According to PBEsol+DMFT, the tetragonal CoPd3(100) surface (space group I4/mmm) (5.7 Å thick film) has a maximum PM-phase persistent d-shell moment of 1.937 Bohr magnetons and a highest instantaneous on-site magnetic moment of the d electrons of 2.020 Bohr magnetons.